{"compound": "CsKCd2P2", "space_group": "No. 12", "method": "DFT-HSE06", "theoretical energy gap [eV]": 0.98}
{"compound": "Pt2GaSi(0 0 1) surface", "space_group": "No. 11", "system": "18.7 Å film", "method": "DFT-HSE06", "theoretical energy gap [eV]": 0.00}